Simulation summary

crystal  theory  remark  segregation energy from the same defect in bulk TaN (negative if bound) [eV]
diffusion of the interstitial H along the Σ7 (21-30) twin boundary in WC-type TaN  PBEsol  not checked against measurements  -1.32